Simulation summary

Calculations on Pt2GeO6 in Pnnm, No. 58 (temperature: 300) with HSE06 yield a HSE06 BTE lattice thermal conductivity κ_L in the best-conducting direction at 300 K of 46.87 W/mK, an average lattice thermal conductivity without isotope scattering at 300 K from the Boltzmann transport equation using HSE06 of 36.29 W/mK, a proportion of heat-carrying phonon scattering due to 4-phonon interactions at 300 K (Peierls-Boltzmann equation, HSE06 hybrid functional) of 12.1 %, a phonon MFP at 50% of cumulative κ_L at 300 K from the HSE06 Boltzmann transport equation of 71.5 nm, an a-axis lattice thermal conductivity at 300 K (BTE, HSE06) of 29.82 W/mK and a κ_lat along the b axis at 300 K from the phonon Boltzmann equation in HSE06 of 29.82 W/mK.
With r2SCAN, we obtain for CrB-type ScSi a logarithmic average phonon frequency ω_log in r2SCAN of 28.3 meV and a λ⟨ω²⟩ (r2SCAN) of 242 meV².
With HSE06, we obtain for post-perovskite CaSnO3 a calculated band gap of 4.3 eV. In experiments on CaSnO3 (orthorhombic perovskite), the band gap is 4.4 eV.
With r²SCAN+rVV10, we obtain for Ba3PdO4 in I4/mmm, No. 139 a K_0 of 93 GPa.